When the (104) Ag1 Au1 Se2 surface (P4_2/mmc) is calculated with DFT-r2SCAN, the surface formation energy is 0.28 J m⁻².
When V6FeSn (Pm-3) is calculated with DFT-r2SCAN, the mass density is 7.17 g/cm³, the signed distance to the hull of all other phases (positive above) is 86 meV atom⁻¹, the E_coh per atom is 4.52 eV/atom and the N(EF) is 0.94 per eV per atom.
We ran DFT-r2SCAN on Cd1 Co2 Li1 Mn4 S8 (P-42m) and found that its formation energy is -0.92 eV/atom.
When the (310) C2 Ce1 Si1 surface (I-42d) is calculated with DFT-r2SCAN, the workfunction is 2.77 eV.
We ran DFT-HSE06 on Ge5 Ho2 Rh3 (Ibam) (remark: 4f levels left out) and found that its calculated energy band gap is 0.00 eV.
When Ni9 Sn1 (P4/m) is calculated with DFT-r2SCAN, the volume per atom is 11.4 Å³/atom.
When Cu1 Mn3 (P4/nmm) is calculated with DFT-r2SCAN, the formation energy is -0.08 eV/atom.
We ran DFT-HSE06 on Ba8 Ce1 Ir4 O24 Sn1 (R-3m) and found that its calculated energy band gap is 2.06 eV.